Calculated properties

Formula & Symmetry & Method & Incompressibility [GPa] \\
\hline
Ta$_{2}$NiSe$_{6}$ & C2/m & r²SCAN+rVV10 & 42 \\
rubidium tetrafluoroborate (RbBF$_{4}$) & Pnma & r2SCAN & 20 \\
CaGe & Cmcm & r2SCAN & 52 \\
LaZr2Ag & P4mm & r2SCAN & 70 \\